- C6H10O6 in C2, #5, under 4 GPa pressure: rVV10 (remark: doubtful) mean electron mass 5.77 electron masses
- AgCuHgS4Si in I-4, #82: TASK mean electron mass 0.25 electron masses
- BiKSeTe in R3m, #160: PBEsol mean electron mass 0.15 electron masses
- Al3AsIn2P4 in R3m, #160, +1.6% (0001) biaxial strain, out-of-plane dimension fixed: r²SCAN mean electron mass 0.37 electron masses
- Br6Ge2Pb in C2/m, #12: r²SCAN (remark: doubtful: the cells may differ in a second way, such as a distortion that only some of them made, so their differences needn't come from the stated change) mean electron mass 0.95 electron masses
- C28H26Ge2 in P-1, #2: GLLB-SC mean electron mass 3.75 electron masses
- LaHfSbO6 in P312: LAK mean electron mass 0.52 electron masses
- Br3F in Cmc21, #36, under 2 GPa pressure: r2SCAN+D3(BJ) mean electron mass 0.49 electron masses